DFT results

When MoWN2 (P3m1) (4 + 4 superlattice) is calculated with BLYP (remark: doubtful: it includes the strain energy of another functional's geometry), the formation enthalpy is -0.4 eV atom⁻¹.
When a two-dimensional structure of SnSSe is calculated with PBEsol+D3(BJ)+SOC (remark: doubtful: it includes the strain energy of another functional's geometry), the formation enthalpy is -0.3 eV atom⁻¹.
We ran PBEsol on Ag3Au3In2 (P-6m2) and found that its formation enthalpy is -0.1 eV atom⁻¹.
When InGaNAs (Pm) (1 + 1 superlattice) is calculated with MACE-MPA-0 (machine-learned potential), the formation enthalpy is 0.0 eV atom⁻¹.